Task: estimate the r2SCAN+SOC result for Al substituting for Sn in SnGe9 (space group I-4m2) (1 in 5) (remark: doubtful: it includes the strain energy of another functional's geometry).
Answer: substitution energy -0.14 eV

Task: estimate the r²SCAN result for SrAu4ZnIn (space group I-4m2, no. 119).
Answer: atomic volume 20.2 Å3/atom